Simulation summary

| Crystal | Symmetry | System | Functional | Remark | Result |
|---|---|---|---|---|---|
| Zn2MgTe3 | Imm2, no. 44 | (100) surface plane, 4.4 Å thick film | PBEsol | - | surface energy per unit area 0.28 J/m² |
| ordered In0.5Ga0.5Te | - | sheet | LDA | doubtful | conduction band minimum below the vacuum level 4.42 eV |
| VTiHf2N4 | P2/m, no. 10 | tin at the vanadium position (Sn_V), 1 of 4 replaced | r2SCAN | doubtful: it includes the strain energy of another functional's geometry | energy of substitution 5.86 eV |
| WSSe | P-3m1, no. 164 | sheet, number of layers: 2 | LDA | - | conduction band minimum below the vacuum level 3.75 eV |
| PdTeSe | P3m1, no. 156 | (11-20) surface plane, 9.9 Å thick film | PBEsol | - | density of electronic states g(E) within roughly 0.2 eV on either side of the Fermi level 0.292 states/eV per atom |
| WC-type niobium(III) nitride | P-6m2, no. 187 | (11-20) surface plane, 7.3 Å thick film | LDA | - | surface energy per unit area 3.40 J/m² |
| IrTiO4 | Cmmm, no. 65 | neutral antisite iridium on the titanium sublattice (Ir_Ti), supercell size: 24 atoms, reference: pure elements | PBE | doubtful: it includes the strain energy of another functional's geometry | defect formation energy 6.27 eV |
| ordered GaSe0.5S0.5 | P3m1, no. 156 | sheet, number of layers: 3 | HSE06@PBE | - | calculated direct band gap 2.205 eV |